First-principles data

Li2TlAsI6 (space group R-3) | r2SCAN meta-GGA | E$_{form}$: -0.91 eV/atom
orthorhombic Rb$_2$TaNbS$_6$ (space group Imm2) | SCAN+rVV10 | E$_{form}$: -1.25 eV/atom
cubic NaCa$_4$B$_3$N$_6$ (space group Im$\bar{3}$m) | r2SCAN meta-GGA | E$_{form}$: -1.32 eV/atom
monoclinic Li$_2$InBiTe$_4$ (space group P2/m) | BEEF-vdW | E$_{form}$: -0.51 eV/atom
tetragonal In$_5$P$_2$Sb$_3$ (space group I$\bar{4}$m2) | PET-MAD-S 1.6 (machine-learned potential) | E$_{form}$: -0.24 eV/atom
La3Au3Sb2AsH3 (space group R3) | HSE06 hybrid DFT | E$_{form}$: -0.87 eV/atom
cubic Na$_2$LiGaF$_6$ (space group Fm$\bar{3}$m) | r2SCAN meta-GGA | E$_{form}$: -3.01 eV/atom
hexagonal ZrWGe (space group P$\bar{6}$2m) | r2SCAN meta-GGA | E$_{form}$: -0.38 eV/atom
rhombohedral In$_4$PAs$_2$Sb (space group R3m) | PET-OMat-S (machine-learned potential) | E$_{form}$: -0.17 eV/atom
cubic Mg$_2$RuH$_6$ (space group Fm$\bar{3}$m) | optB88-vdW | E$_{form}$: -0.36 eV/atom
SrAgLiGe2 (space group I-4m2) | r²SCAN+SOC (remark: doubtful: it includes the strain energy of another functional's geometry) | E$_{form}$: -0.47 eV/atom
triclinic TlHSe (space group P$\bar{1}$) | r²SCAN+D3(BJ)+SOC (remark: doubtful: it includes the strain energy of another functional's geometry) | E$_{form}$: -0.14 eV/atom